DFT results

[LDA] rorisite (CaFCl) (P4/nmm), on the lattice of SrFCl: theoretical band-gap energy = 5.46 eV
[SevenNet-l3i5 (machine-learned potential)] cubic ReZnPb₂O₆ (#225) (remark: without LO-TO splitting): highest Γ-point phonon frequency = 786 cm-1